{"formula": "low-density amorphous InGaZnO4 (5.24 g/cm³)", "case": "In atom (neighbours O at 2.08, 2.09, 2.13, 2.24, 2.38 and 2.64 Å; nearest metal Zn at 2.85 Å; 5.76 Å from the defect) at an O vacancy holding one H (charge 0; as H on metal; the missing O was bonded to 1 In, 1 Ga and 1 Zn; nearest metals Ga at 1.9 Å, Zn at 2.3 Å, In at 2.3 Å, Zn at 2.7 Å and In at 3.2 Å)", "xc": "DFT-r2SCAN", "remark": "not checked against measurements; a learned potential made the glass; it may ionize in a larger cell; this method's Ga and In couplings were 30 to 70% too small in two measured radicals; the isotropic part lacks core polarization; this form is never the stable one in HSE06", "isotropic ¹¹⁵In hyperfine coupling [MHz]": 72.1, "principal ¹¹⁵In hyperfine value (smallest in size) [MHz]": 71.4, "principal ¹¹⁵In hyperfine value (middle in size) [MHz]": 71.6, "principal ¹¹⁵In hyperfine value (largest in size) [MHz]": 73.2}